First-principles data

amorphous Si3N4 film surface with NH2 and NH site densities of 4.3 and 4.3 nm⁻², respectively, CF3COOH adsorbed, simulation cell cross-section 1.16 nm² / r2SCAN+rVV10 (remark: not checked against measurements; one patch of a glass that a learned potential made; the slab has a lower form) / E_ads of the molecule (negative = bound) -0.96 eV
OH-terminated amorphous SiO2 (4.1 OH nm⁻²), (1,3-cyclohexadiene)(p-cymene)ruthenium adsorbed, simulation cell cross-section 1.45 nm² / rev-vdW-DF2//r2SCAN+rVV10 (remark: not checked against measurements; one patch of a glass that a learned potential made; the slab has a lower form) / E_ads of the molecule (negative = bound) -1.12 eV
bare Cu(111), TaCl5 adsorbed on a full inhibitor layer of aniline (bound by aniline → C6H6N* + ½ H2; 5.4 per nm²), 1.48 nm² cell / rev-vdW-DF2//r2SCAN+rVV10 (remark: not checked against measurements) / E_ads of the molecule (negative = bound) -0.36 eV
W (110), bare, HfCl4 adsorbed on a full inhibitor layer of 1,2-ethanedithiol (bound by ethanedithiol → C2H4* + 2 S* + H2; 2.0 per nm²), less one molecule per cell,, simulation cell cross-section 1.48 nm² / r2SCAN+rVV10 (remark: not checked against measurements) / E_ads of the molecule (negative = bound) -2.18 eV
Mo (110), bare, tetrakis(dimethylamido)hafnium adsorbed on a full inhibitor layer of pyridine (bound by pyridine → C5H4N* + ½ H2; 4.6 per nm²), less one molecule per cell,, simulation cell cross-section 1.54 nm² / r2SCAN+rVV10 (remark: not checked against measurements) / E_ads of the molecule (negative = bound) -0.72 eV
Ru (0001), bare, H2O adsorbed on a full inhibitor layer of hexafluoroacetylacetone (enol) (bound by Hhfac → C5HO2F6* + ½ H2; 2.5 per nm²), simulation cell cross-section 1.57 nm² / rev-vdW-DF2//r2SCAN+rVV10 (remark: r2SCAN+rVV10 missed its lab check on layers' densities and losses; includes a rearrangement of the surface) / E_ads of the molecule (negative = bound) -0.70 eV
OH-terminated amorphous Al2O3 (7.2 OH nm⁻²), MoO2Cl2 adsorbed on a full inhibitor layer of ethanethiol (bound by EtSH + OH* → C2H5S* + H2O; 4.5 per nm²), less one molecule per cell,, simulation cell cross-section 1.11 nm² / optB88-vdW//r2SCAN+rVV10 (remark: not checked against measurements; one patch of a glass that a learned potential made; the slab has a lower form) / E_ads of the molecule (negative = bound) -1.14 eV
bare (100) face of TiN, tricarbonyl(cycloheptatriene)molybdenum adsorbed on a full inhibitor layer of butylphosphonic acid (bound by BuPO3H2 → PC4H10O3* + ½ H2; 5.6 per nm²), less one molecule per cell,, simulation cell cross-section 1.78 nm² / r2SCAN+rVV10 (remark: not checked against measurements; its electronic state is in doubt) / E_ads of the molecule (negative = bound) -0.57 eV
OH-terminated amorphous HfO2 (6.7 OH nm⁻²), tetrakis(ethylmethylamido)hafnium adsorbed on a full inhibitor layer of aniline (bound by aniline + OH* → C6H6N* + H2O; 4.2 per nm²), simulation cell cross-section 1.19 nm² / optB88-vdW//r2SCAN+rVV10 (remark: not checked against measurements; crowded by its periodic images; one patch of a glass that a learned potential made) / E_ads of the molecule (negative = bound) -1.13 eV
hydroxylated monoclinic ZrO2(-111), with 4.5 bridging OH per nm², MoO2Cl2 adsorbed on a full inhibitor layer of trimethoxy(propyl)silane (bound by Si(nPr)(OMe)3 + H* → SiC5H13O2* + CH4O; 2.3 per nm²), 1.33 nm² cell / r2SCAN+rVV10 (remark: not checked against measurements; includes a rearrangement of the surface) / E_ads of the molecule (negative = bound) -0.37 eV
OH-terminated amorphous Ta2O5 (4.7 OH nm⁻²), HfCl4 adsorbed on a full inhibitor layer of aniline (bound by aniline + OH* → C6H6N* + H2O; 3.9 per nm²), simulation cell cross-section 1.27 nm² / HSE06-D3(BJ)//r2SCAN+rVV10 (remark: not checked against measurements; one patch of a glass that a learned potential made; the slab has a lower form) / E_ads of the molecule (negative = bound) -0.73 eV
Pt (111), bare, HfCl4 adsorbed on a full inhibitor layer of aniline (bound by aniline → aniline*; 1.8 per nm²), simulation cell cross-section 1.67 nm² / r2SCAN+rVV10 (remark: not checked against measurements; it binds more strongly between the inhibitors) / E_ads of the molecule (negative = bound) -1.30 eV
amorphous MoO3 with 4.1 OH/nm² (model of the native oxide on Mo), MoCl5 adsorbed, simulation cell cross-section 1.46 nm² / optB88-vdW//r2SCAN+rVV10 (remark: not checked against measurements; one patch of a glass that a learned potential made) / E_ads of the molecule (negative = bound) -1.20 eV